First-principles data

- cadmoselite (CdSe), +2.25% [0001]/[11-20] shear strain: r2SCAN electron band mass 0.10 mₑ [experimental value: unstrained CdSe (P63mc): electron mass = 0.13 m_e (mean value)]
- Fe1 Nb1 Sb1 (space group #186): WC (remark: doubtful: it includes the strain energy of another functional's geometry) heat of formation -0.21 eV per atom
- Ga2 N7 Sc3 Y2 (space group #107): MS0 calculated minimum vertical band gap 0.341 eV
- Hg4 S2 Se4 Sn1 Zn1 (space group #8): PBEsol heat of formation -0.26 eV per atom
- Co1 Ir2 W1 (space group #38): HSE06 net magnetic moment μ 0.41 μB per atom
- Mo2 Re1 Te8 V1 (space group #44), (010) in-plane biaxial strain of +2%: rev-vdW-DF2 (remark: doubtful: the gap is so narrow that the bands may be inverted) electron band mass 1.19 mₑ
- Ga1 O12 V3 Y4 (space group #2): MACE-MPA-0 (machine-learned potential) (remark: without LO-TO splitting) highest phonon wavenumber at q = 0 (without LO–TO splitting) 695 cm⁻¹
- Au1 Cu1 In1 Zr1 (space group #216): WC (remark: doubtful) mean Fermi velocity ⟨vF⟩ 6.250 10⁵ m/s